Crystal	Space group	Functional	Result	measured
monoclinic Mn3Al2Si4	C2	r2SCAN	density 5.12 g/cm^3; E_hull (compound itself excluded from the hull) 74 meV/atom; atomization energy per atom 4.17 eV/atom; total density of states (TDOS) at EF 0.13 per eV per atom	-
pyrite-type SiN2	-	r2SCAN	density 4.26 g/cm^3; E_hull (compound itself excluded from the hull) 375 meV/atom; atomization energy per atom 5.37 eV/atom	-
LiSi6C6	P3m1	r2SCAN	density 2.90 g/cm^3; atomization energy per atom 6.04 eV/atom	-
monoclinic Pd5Au7	C2/m	r2SCAN	density 16.14 g/cm^3; atomization energy per atom 3.82 eV/atom; total density of states (TDOS) at EF 0.257 per eV per atom	-
rhombohedral tin monoarsenide	R3m	r²SCAN+rVV10	density 5.56 g/cm^3; atomization energy per atom 3.33 eV/atom; total density of states (TDOS) at EF 0.044 per eV per atom	-
orthorhombic Fe5CoB2	Amm2	r2SCAN	density 7.51 g/cm^3; E_hull (compound itself excluded from the hull) 31 meV/atom; atomization energy per atom 5.26 eV/atom; total density of states (TDOS) at EF 0.33 per eV per atom	-
orthorhombic SmMnGa	Pnma	r2SCAN	density 7.14 g/cm^3; E_hull (compound itself excluded from the hull) -3 meV/atom; total density of states (TDOS) at EF 0.22 per eV per atom	-
orthorhombic Hf2TiO6	Pbcn	r2SCAN	density 8.10 g/cm^3; E_hull (compound itself excluded from the hull) 23 meV/atom	-
Li2PtGe3	P63/mmc	r2SCAN	density 7.14 g/cm^3; E_hull (compound itself excluded from the hull) 71 meV/atom; atomization energy per atom 3.79 eV/atom; total density of states (TDOS) at EF 0.17 per eV per atom	-
orthorhombic CuGe	Cmcm	r2SCAN	density 7.36 g/cm^3; atomization energy per atom 3.69 eV/atom; total density of states (TDOS) at EF 0.297 per eV per atom	-
Sc3Zr3TaN8	R-3m	r2SCAN	density 6.35 g/cm^3; E_hull (compound itself excluded from the hull) 34 meV/atom; atomization energy per atom 6.92 eV/atom; total density of states (TDOS) at EF 0.15 per eV per atom	-
rhombohedral silicon(IV) oxide	R32	PBEsol	density 2.06 g/cm^3; E_hull (compound itself excluded from the hull) 26 meV/atom	SiO2 (amorphous, fused quartz glass): density = 2.2 g/cm³ (293 K)
orthorhombic InPb4Bi	Amm2	r2SCAN	density 10.44 g/cm^3; E_hull (compound itself excluded from the hull) 71 meV/atom; atomization energy per atom 2.62 eV/atom; total density of states (TDOS) at EF 0.55 per eV per atom	-
cubic Nb6IrSi	F4_132	r2SCAN	density 9.62 g/cm^3; E_hull (compound itself excluded from the hull) 44 meV/atom; atomization energy per atom 6.74 eV/atom; total density of states (TDOS) at EF 0.87 per eV per atom	-
orthorhombic Lu3BS6	Cmc2_1	r²SCAN+D3	density 6.04 g/cm^3; E_hull (compound itself excluded from the hull) 50 meV/atom	-
trigonal La2Np3O8Se	P-3m1	r²SCAN+U	density 8.91 g/cm^3; E_hull (compound itself excluded from the hull) 26 meV/atom	-
tetragonal Ag2HgGeTe4	I-4	r²SCAN+rVV10	density 6.55 g/cm^3; E_hull (compound itself excluded from the hull) 7 meV/atom; atomization energy per atom 2.73 eV/atom	-
tetragonal strontium dioxide	I4/mmm	r2SCAN	density 4.75 g/cm^3; E_hull (compound itself excluded from the hull) 9 meV/atom; atomization energy per atom 4.58 eV/atom	density = 4.78 g/cm³ (tetragonal, 298 K)
orthorhombic antimony(III,V) oxide	Pbcn	r²SCAN+rVV10	density 6.41 g/cm^3; E_hull (compound itself excluded from the hull) 273 meV/atom; atomization energy per atom 4.13 eV/atom; total density of states (TDOS) at EF 0.18 per eV per atom	SbO2 (cervantite, Pna21): density = 6.64 g/cm³ (synthetic); SbO2 (phase not stated): cohesive energy = 4.1853 eV per atom (0 K)
hexagonal Rb3O	P6_3/mcm	r²SCAN+rVV10	density 2.13 g/cm^3; E_hull (compound itself excluded from the hull) 16 meV/atom; atomization energy per atom 2.16 eV/atom; total density of states (TDOS) at EF 0.42 per eV per atom	-
cubic Zr5Zn3	Im-3m	r2SCAN	density 6.96 g/cm^3; atomization energy per atom 4.25 eV/atom; total density of states (TDOS) at EF 0.948 per eV per atom	-
tetragonal Zr5PtPb2	I4/mcm	r2SCAN	density 9.95 g/cm^3; atomization energy per atom 5.52 eV/atom; total density of states (TDOS) at EF 0.788 per eV per atom	-
PaTcGe	P4/nmm	r2SCAN	density 11.03 g/cm^3; E_hull (compound itself excluded from the hull) 125 meV/atom; atomization energy per atom 5.96 eV/atom; total density of states (TDOS) at EF 0.98 per eV per atom	-
tetragonal Nb2GeSi2As	P4mm	PBEsol	density 6.80 g/cm^3; E_hull (compound itself excluded from the hull) 28 meV/atom; total density of states (TDOS) at EF 0.27 per eV per atom	-